OsLaSi₃ in I4mm, no. 107 | r2SCAN | volume: 18.4 Å3/atom
wurtzite gallium nitride in P6₃mc, no. 186, +4.5% shear strain between [11-20] and [1-100] | HSE06+BSE | real part of the complex refractive index at 589 nm with excitonic effects: 2.464; vs expt.: unstrained GaN (wurtzite, P63mc): refractive index = 2.3 (at 1550 nm)